| compound | system | theory | remark | O 1s core-electron binding energy (CEBE) from the adsorbate-free substrate's vacuum level on a scale anchored to one measured line [eV] | O 1s CLS relative to the substrate component [eV] |
|---|---|---|---|---|---|
| α-cristobalite SiO2(101) surface with 2.4 OSi(CH3)3 and 2.4 OH groups per nm² | O atom (in C2HF3O2; bonded to H and C) of reacted CF3COOH (turned into C3H4F3O2 (with CH3 from the slab, on Si)), θ = 0.61 nm⁻² | HSE06 ΔSCF on r2SCAN+rVV10 geometries | its lab check passed, but had no case like this; one of several forms of this termination; other products may be lower | 538.43 | 1.20 |